| compound | symmetry | functional | remark | result |
|---|---|---|---|---|
| fluorite-type In2Pt | - | LAK | - | D(E) averaged from about 0.2 eV below to about 0.2 eV above EF 0.378 states/eV per atom; mean Fermi velocity ⟨vF⟩ 11.47 10⁵ m/s |
| B2 AlIr | Pm-3m | PBEsol | doubtful | D(E) averaged from about 0.2 eV below to about 0.2 eV above EF 0.233 states/eV per atom |
| ZrW3N4 | Pm-3m | r²SCAN | doubtful | D(E) averaged from about 0.2 eV below to about 0.2 eV above EF 0.551 states/eV per atom |
| rock-salt NbC | Fm-3m | r²SCAN | - | D(E) averaged from about 0.2 eV below to about 0.2 eV above EF 0.354 states/eV per atom; mean Fermi velocity ⟨vF⟩ 8.451 10⁵ m/s |
| Sn2Ir3S2 | R-3m | r²SCAN | - | D(E) averaged from about 0.2 eV below to about 0.2 eV above EF 0.357 states/eV per atom; shear modulus (VRH average) 66.60 GPa; E_VRH 170.9 GPa; c11 229.2 GPa; c12 99.27 GPa; c13 74.99 GPa |
| CrB-type VB | Cmcm | BLYP | - | D(E) averaged from about 0.2 eV below to about 0.2 eV above EF 0.327 states/eV per atom; mean Fermi velocity ⟨vF⟩ 3.656 10⁵ m/s |
| hcp Ag | - | PBE | - | D(E) averaged from about 0.2 eV below to about 0.2 eV above EF 0.277 states/eV per atom |
| maldonite (BiAu2) | - | LDA | - | D(E) averaged from about 0.2 eV below to about 0.2 eV above EF 0.226 states/eV per atom |